DFT results

Li2B4O7 (space group I41cd, No. 110), at 300 kelvin | r2SCAN meta-GGA | cutoff frequency for 50% of the phonon heat transport in 100 nm grains 68 1/cm | cutoff frequency for 90% of the phonon heat transport in 100 nm grains 526 1/cm
CrP2 (space group C2/m, No. 12) | r²SCAN+SOC (remark: The undoped crystal's own electrons and holes change the coefficient by 10 μV/K or more up to 10²¹ per cm³ at 300 K, up to 10²¹ at 600 K and up to 10²¹ at 900 K, and the second set's often at heavier doping and lower temperature too. Those values hang on the overlap, and on giving electrons and holes the same relaxation time. r2SCAN can close a real gap. HSE06 gives these bands no gap) | 300 K thermoelectric power (TEP) without doping 11 uV/K | 600 K thermoelectric power (TEP) without doping 17 uV/K | 900 K thermoelectric power (TEP) without doping 16 uV/K
CaGeS2 (space group Pmc21, No. 26), at 300 kelvin | r2SCAN meta-GGA | cutoff frequency for 50% of the phonon heat transport in 100 nm grains 77 1/cm | cutoff frequency for 90% of the phonon heat transport in 100 nm grains 214 1/cm
Sc2SiO5 (space group I41/amd) | HSE06 hybrid DFT | ε∞ 3.26 | optical refractive index 1.80 | optical anisotropy Δn 0.058 | R (below Eg) 0.082 | clamped-ion polarisability 10.2 Å³ per formula unit [measured: Sc2SiO5 (monoclinic C2/c): refractive index 1.84 (single crystal, middle principal value)]
BaVTeO6 (space group P-31c, No. 163) | r2SCAN meta-GGA | first-neighbor distance r(V–O) 1.93 Å | first-neighbor distance r(Te–O) 1.94 Å | first-neighbor distance r(Ba–O) 2.72 Å
spinel Sn3N4 (space group Fd-3m, No. 227), holes | r²SCAN+SOC (remark: The undoped crystal's own electrons and holes change the coefficient by 10 μV/K or more up to 10¹⁹ per cm³ at 900 K, and the second set's often at heavier doping and lower temperature too. Those values, of which some even have their sign reversed, hang on the gap, and on giving electrons and holes the same relaxation time. r2SCAN usually makes a gap too narrow. HSE06 gives these bands a gap of 1.64 eV) | Seebeck coefficient α for a doping density of 1e+18/cm³ at 900 K -181 uV/K | Seebeck coefficient α for a doping density of 1e+19/cm³ at 900 K 639 uV/K | Seebeck coefficient α for a doping density of 1e+20/cm³ at 900 K 503 uV/K | Seebeck coefficient α for a doping density of 1e+21/cm³ at 900 K 304 uV/K
MgGa2SiAs4 (space group I-42m, No. 121) | r²SCAN+SOC | thermoelectric power of the undoped crystal parallel to the a axis at 600 K -630 uV/K | thermoelectric power of the undoped crystal parallel to the a axis at 900 K -429 uV/K | intrinsic Scc(600 K) -500 uV/K | intrinsic Scc(900 K) -318 uV/K
Ba2CaC6O6N6 (space group R-3, No. 148), holes | r²SCAN+SOC (remark: The holes are so heavy that they may hop rather than move in bands, which the calculation assumes) | Seebeck coefficient α for a doping density of 1e+18/cm³ at 300 K 771 uV/K | Seebeck coefficient α for a doping density of 1e+19/cm³ at 300 K 573 uV/K | Seebeck coefficient α for a doping density of 1e+20/cm³ at 300 K 374 uV/K | Seebeck coefficient α for a doping density of 1e+21/cm³ at 300 K 173 uV/K